DFT results

thallium cadmium chromium chloride (TlCdCrCl6) in P312, (11-20) surface, 9.7 Å film
functional: HSE12
VBM depth below vacuum: 8.29 eV

intermetallic Mg6ZnGa in Amm2, neutral vacant Zn site, 32-atom cell
functional: r2SCAN
average outward movement of the atoms coordinating the defect site: -0.002 angstrom
maximum displacement of a host atom from its unrelaxed position: 0.055 angstrom

Hg4ZnSe2Te3 in Cm, neutral Te vacancy (site 3 of 3), 30-atom cell
functional: M08-HX
theoretical maximum gap around the Fermi energy: 2.445 eV
theoretical HOMO-LUMO gap: 2.445 eV

In4NP3 in P3m1, (11-20) surface, 4.0 Å film
functional: r2SCAN
average distance from each atom to its closest neighbor: 2.325 angstrom
slab thickness between the outermost nuclei: 2.818 angstrom
shortest interatomic distance: 2.053 angstrom

hafnium oxide (HfO2) in P4/nbm
functional: HSE06
remark: doubtful
ΔEf: -3.58 eV/atom
experiment: HfO2 (phase not stated): formation enthalpy -271 kcal/mol (298 K)

CrRh5 in Cm
functional: PBEsol
volume: 13.1 Å³/atom

(100)-oriented intermetallic Mo3Al8 surface in C2/m, 4.5 Å film
functional: LDA
workfunction: 4.21 eV

3R β-CuCNS, Cd atom occupying a Cu lattice site, 6.25% Cd
functional: r2SCAN+D3(BJ)
net spin magnetic moment per cell: 1 μB
maximum local spin moment: 0.160 μB